First-principles data

Compound, Space group, System, experiment, Method, Remark, Electron affinity [eV]
Mo4TeSeS6, -, sheet, -, RPBE, doubtful, 3.64
wurtzite AlP, -, "(11-20) facet, 15.5 Å slab", -, DFT (LDA), -, 3.84
h-MgO, #194, "(0001) facet, 12.7 Å slab", MgO (Fm-3m): electron affinity 1 eV, DFT-r2SCAN, -, 1.85
GeBi2Te4, #166, "2D sheet, 1L", -, SCAN, -, 4.20
Ag2LiCl2Br, #156, "(11-20) facet, 7.7 Å slab", -, PBE+D3, -, 3.98
ZrTe5, -, 2D sheet, -, DFT-PBEsol, "doubtful: the k-points may have missed a band edge, or a crossing of bands", 4.29
ordered GaAs0.8Sb0.2, #160, "(11-20) facet, 4.1 Å slab", -, DFT-PBEsol, -, 3.64
fluorite-type SrCl2, Fm-3m, "(110) surface, 22.0 Å film", -, DFT-PBEsol, -, 1.47
B2NP, #160, "(11-20) facet, 5.8 Å slab", -, DFT-PBEsol, -, 4.28
corundum-type Ga2O3, -, "(0001) facet, 9.0 Å slab", Ga2O3 (C2/m): electron affinity 4 eV, DFT-PBEsol, -, 4.07
CaAl2PbSi, P3m1, "(11-20) surface, 8.7 Å film", -, DFT-PBEsol, -, 3.54
Ta2O5, Cmmm, "(010) surface, 19.7 Å film", Ta2O5 (phase not stated): electron affinity 3.3 eV, DFT-PBE, -, 4.66
3R-MoSe2, -, "2D sheet, number of layers: 3", -, PBE+D3(BJ), doubtful, 4.09
PbSnSSe, #160, "(11-20) facet, 8.4 Å slab", -, DFT (LDA), -, 3.90
ordered In0.5GaAl0.5S3, #8, "2D sheet, 1L", -, revPBE+D3(BJ), doubtful, 4.98
ordered In0.6Al0.4P, #160, "(11-20) facet, 4.1 Å slab", -, DFT-PBEsol, -, 3.73
HfSnS3Se, Cm, "sheet, 2 layers", -, PBE+D3(BJ), doubtful, 6.27
ordered CdS0.5Se0.5, #156, "(11-20) facet, 8.6 Å slab", -, HSE06@PBE, -, 4.11
wolframite-type InNbO4, -, "(001) facet, 10.3 Å slab", -, LAK, -, 3.85
antifluorite Na2Se, -, "(110) facet, 19.3 Å slab", -, HSE06@PBE, -, 2.43
ordered In0.5Ga0.5As0.5P0.5, #156, "(11-20) facet, 4.1 Å slab", -, PBE0@PBE, -, 3.07
BiSbTe3, -, "indium-for-bismuth substitution in a sheet, sublattice concentration 1/4", -, DFT-r2SCAN, doubtful, 4.59
HfSSe, C2/m, "sheet, 2 layers", -, DFT (LDA), -, 5.39
Na2TaNbO6, R-3, "(11-20) surface, 11.1 Å film", -, PBE0@PBE, -, 2.61